Computed values

With rev-vdW-DF2, we obtain for NO adlayer/C49-TiSi$_2$(021) (Si-terminated, a < c < b) (slab cell with a surface area of 1.36 nm²) (remark: not checked against measurements; the surface itself rearranges; at best metastable in rev-vdW-DF2) a mean adsorption energy per adsorbate at 0.7 per nm² (negative values mean binding) of -2.73 eV, a mean adsorption energy per adsorbate at 7.4 per nm² (negative values mean binding) of -2.40 eV and a mean adsorption energy per adsorbate at 8.8 per nm² (negative values mean binding) of -2.30 eV.